DFT results

- H-WSTe on WSe2 (bilayer, AbA CaC, Te-W-S bottom to top), stacking notation starts at the bottom, capitals mark anions, common in-plane lattice imposed on the layers: rev-vdW-DF2 with spin-orbit coupling (remark: not checked against measurements) calculated band gap 0.81 eV
- W(110) with a terrace I density of 3.5 per nm², etch step *WI + *I → WI2(g) (the W is an adatom, and takes I from the terrace), cell area 1.13 nm²: rev-vdW-DF2//r2SCAN+rVV10 (remark: not checked against measurements; another form of the site takes a further ligand with no barrier) activation energy 0.17 eV, energy barrier of the back reaction from the adsorbed products 0.17 eV
- wurtzite AlN with In on 8.33% of the cation sites and La on 8.33% of the cation sites, stress-free, one quasi-random Al40In4La4N48 cell: r²SCAN (remark: not checked against measurements) a lattice parameter 3.214 Å, unit-cell edge c 5.150 Å
- planar-constrained hexagonal h-Al0.83Sc0.17N with 16.7% of the cations replaced by Gd, no applied stress, one SQS realization with cell contents Al32Sc8Gd8N48: HSE06 on r2SCAN+rVV10 geometries (remark: not checked against measurements) total energy difference with respect to the wurtzite phase 171.0 meV per formula unit
- clean ruthenium (0001) surface, reaction CoCp(CO)2 → CoCp(CO)2* (between the inhibitors; CoCp(CO)2 = dicarbonyl(cyclopentadienyl)cobalt) at a full inhibitor layer of (dimethylamino)trimethylsilane (bound by SiMe3(NMe2) → SiC5H14N* + ½ H2; 1.9 per nm²), 1.57 nm² supercell, gas pressure 10 Pa: transition-state theory on r2SCAN+rVV10 (remark: not checked against measurements; from a constrained structure, not a true saddle; other bonds change too; the inhibitors move aside, over an unknown barrier; the top may be a constrained point on the way into the layer; with estimated vibrations) log10(net TOF / s⁻¹) at 150 °C, without competing reactions -5.6, log10(net TOF / s⁻¹) at 250 °C, without competing reactions -4.8, log10(net TOF / s⁻¹) at 350 °C, without competing reactions -4.2
- an isolated pair of neutral N and Ru atoms, lowest electronic state found, head-on collision, by centre-of-mass energy: scalar-relativistic r2SCAN (remark: not checked against measurements) distance of closest approach r_0 at E = 1000 eV 0.4235 Å, distance of closest approach r_0 at E = 3000 eV 0.2754 Å
- one magnesium atom on a free-standing graphene sheet with a double-vacancy defect, adatom binding site, substrate supercell of 70 atoms: r2SCAN+rVV10 adatom-side work function 3.86 eV
- amorphous multicomponent oxide with In, Ga and Zn cations in a mole ratio of 1:4:1, Ga atom (neighbours O at 1.88, 1.95, 1.96 and 2.17 Å; H at 1.58 Å; nearest metal Ga at 3.06 Å; 1.58 Å from the defect) at an O vacancy holding one H (charge +1; as H on metal; the missing O was bonded to 1 In and 2 Ga; nearest metals Ga at 1.9 Å, In at 2.5 Å, Ga at 2.9 Å, Ga at 2.9 Å and Ga at 3.3 Å): LAK ΔSCF on r2SCAN geometries (remark: not checked against measurements; a learned potential made the glass; without the cell's charged background, about 0.2 eV higher per unit of positive charge) gallium 2p core-level binding energy minus its mean value in the film without defects -0.27 eV
- clean molybdenum (110) surface, reaction MoOCl4 → MoOCl3* + Cl* at a full inhibitor layer of trimethoxy(propyl)silane (bound by Si(nPr)(OMe)3 → SiC5H13O2* + CH2O* + ½ H2; 2.0 per nm²), less one molecule per cell,, 1.54 nm² supercell, gas pressure 10 Pa: transition-state theory on optB88-vdW//r2SCAN+rVV10 (remark: not checked against measurements; an upper limit; with estimated vibrations) log10 of the probability of reaction per gas-surface collision at 400 °C 0.0
- gaseous Sn(allyl), name: (allyl)tin: ωB97M-V//ωB97X-D3(BJ) Sn 5p character of the orbital vacated on vertical ionization 89 %, C 2p character of the orbital vacated on vertical ionization 6 %, √⟨r²⟩ of the orbital emptied upon vertical ionization 1.9 Å
- diamond cubic Si, interstitial Ge (Ge_i), total magnetization (μB): 0 for q = +2, 1 for q = +1: r2SCAN + one-dimensional multiphonon theory with HSE06 coupling (remark: one charge is never the lowest (negative U); other routes probably dominate; such values missed their lab check badly, and real capture can be far faster) σ_p (direct multiphonon, 300 K, q = +1) 1.7e-18 cm²
- wurtzite AlN, Mn-on-Al substitution (MnAl), neutral charge state, spin magnetic moment 4 μ_B: r²SCAN d(Mn–N) to the closest N atom 1.92 Å, Mn–N stretching force constant for the nearest N atom 9.6 eV/Å², manganese–nitrogen separation for the 2nd through 4th closest neighboring nitrogen atoms 1.98 Å, Mn–N stretching force constant for the 2nd to 4th nearest N atoms 6.4 eV/Å²